Calculated properties

formula, symmetry, method, result
Y4Te3S2(3 1 -2) slab, C2/m, r2SCAN meta-GGA, surface energy 0.4 J/m²
chalcopyrite BeSiAs2, -, r2SCAN meta-GGA, calculated minimum direct energy gap 1.33 eV
Ba6La2In4O15, Cc, r2SCAN meta-GGA, bulk modulus K 72 GPa
Y2Si3, P-1, GGA-PBEsol, volume 20 Å3/atom